First-principles data

Q: What does RPBE give for the L10 CuAu(101) surface in P4/mmm?
A: The adsorption energy of O by RPBE is 1.67 eV.